Computed values

Calculations on the reaction Cl* → Cl(g) (desorption of a radical) at a surface In atom on InN(0001) surface with spectator H adatoms away from the reaction site (three-quarters of the surface atoms H-terminated, an adjacent In among them, A = 1.30 nm² per cell) with r²SCAN+rVV10 yield an In–Cl bond length in the reactant state, before scission of 2.37 angstrom.